{"formula": "5-layer MoS2 with AbA BcB CaC AbA BcB stacking", "case": "sites lettered from the bottom, anions in capitals", "xc": "rev-vdW-DF2", "remark": "not checked against measurements", "mean electrostatic potential at layer 2's atoms minus layer 1's (from the bottom) [mV]": -52.8, "mean electrostatic potential at layer 3's atoms minus layer 2's (from the bottom) [mV]": -63.0, "mean electrostatic potential at layer 4's atoms minus layer 3's (from the bottom) [mV]": -63.2, "mean electrostatic potential at layer 5's atoms minus layer 4's (from the bottom) [mV]": -71.2}
{"formula": "W substituting for Al at the (101)[010] symmetric tilt grain boundary in θ-CuAl2", "case": "one solute atom per 0.92 nm²", "xc": "RPBE", "remark": "not checked against measurements; a lower structure of the clean boundary exists", "segregation energy from a substitutional site in bulk CuAl2 (negative if bound) (most stable site) [eV]": -0.19}
{"formula": "gas-phase dissociative electron attachment e⁻ + ZrCpH → ZrCp⁻ + H", "xc": "CCSD(T)//ωB97X-D3(BJ)", "remark": "not checked against measurements", "thermochemical threshold energy at 0 K [eV]": 2.39}
{"formula": "In-Ga-Zn oxide (amorphous, 4:1:1 metal atomic ratio)", "case": "O atom (bonded to 1 In, 1 Ga and 2 Zn at 1.81 to 2.17 Å), defect-free, quenched sample 2", "xc": "DFT-r2SCAN", "remark": "such values missed their lab check; a learned potential made the glass", "quadrupole coupling C_Q of ¹⁷O [MHz]": 3.13, "field-gradient asymmetry η": 0.77}
{"formula": "4H-SiC", "sg": "P63mc", "case": "interstitial Zn, 4H polytype, charge +2, no free-carrier scattering, averaged over directions", "xc": "PBEsol (partly with r2SCAN force constants) + T-matrix and Boltzmann transport", "remark": "the same calculation in r2SCAN missed its lab check on dopants that give free carriers; the defect's scattering is probably a little low", "threshold defect concentration (lowering the lattice thermal conductivity at 300 K by 10%) [cm⁻³]": 2e+18, "threshold defect concentration (lowering the lattice thermal conductivity at 300 K by 50%) [cm⁻³]": 4.5e+19}
{"formula": "bare Pt(111)", "case": "Cl atom (in Cl3Hf; bonded to Hf; one of 2 alike) of the adsorbed product of the step HfCl4 → HfCl3* + Cl*, coverage 0.94 per nm²", "xc": "PBEsol ΔSCF on r2SCAN+rVV10 geometries", "remark": "its lab check passed, but had no case like this; the program warned about the relaxation's electronic state; the product may have lower forms", "core-level Cl 2p3/2 binding energy (from the Fermi level, calibrated to one measured line) [eV]": 197.99}
{"formula": "interstitial O in a stack with an a-HfO2 dielectric and W(110) top and bottom electrodes", "case": "3.4 Å inside the electrode from interface 1, 8.8×10¹³ per cm²", "xc": "DFT-HSE06", "remark": "one site in one model; includes a wider rearrangement of the stack; only its sign was checked against measurements", "shift of the electron barrier (positive if the effective work function rises) [eV]": -0.06}
{"formula": "W(CH3)Cl4 adsorbate on W(110)", "xc": "rev-vdW-DF2", "remark": "this method missed its lab check", "formation energy (against W(s), CH4(g), HCl(g) and H2(g)) [eV]": -4.93}
{"formula": "AlSrSi", "sg": "P-6m2", "case": "r2SCAN structure", "xc": "r2SCAN + spin-orbit coupling", "product ρλ of resistivity and mean free path (constant mean free path, along a) [×10⁻¹⁶ Ω m²]": 17.1, "product ρλ of resistivity and mean free path (constant mean free path, along c) [×10⁻¹⁶ Ω m²]": 28.7, "product ρλ of resistivity and mean free path (constant mean free path, from the conductivity's mean over directions) [×10⁻¹⁶ Ω m²]": 19.8}
{"formula": "H-terminated Si(001)-(2×1) except at the reaction site", "case": "reaction SiH2CH3* + H* → SiH2* + CH4(g) (elimination from an adsorbed fragment; the group's CH3 leaves with the other site's H) at the two atoms of one dimer (Si-SiH2CH3 and Si-H), 2.36 nm² cell", "xc": "ωB97M-V//r2SCAN+rVV10", "remark": "not checked against measurements", "reaction energy (to the separated products, at the best site found) [eV]": 1.29}
{"formula": "the reactant complex of the gas-phase abstraction Cu(iPr-amd) + H → Cu(CH3CH(CH2)NC(CH3)NCH(CH3)CH3) + H2", "case": "doublet; iPr-amd: N,N'-diisopropylacetamidinate", "xc": "ωB97M-V//ωB97X-D3(BJ)", "remark": "not checked against measurements", "enthalpy at 298 K relative to the separated reactants [kJ/mol]": -183.1}
{"formula": "amorphous Al2O3 substrate (OH density 7.2/nm²) after the Ru(EtCp)2 precursor chemisorbs on O-H* and loses one ligand as EtCpH to leave O-Ru(EtCp)*", "case": "H2 adsorbed, 1.11 nm² cell", "xc": "r2SCAN+rVV10", "remark": "one patch of a glass that a learned potential made; the adsorbed molecule has a nearly broken bond; the slab has a lower form", "shortest distance from the molecule's H to the surface's Ru [Å]": 1.68, "elongation of the molecule's most stretched H-H bond on adsorption [%]": 20, "net Bader charge of the adsorbed molecule [e]": -0.05}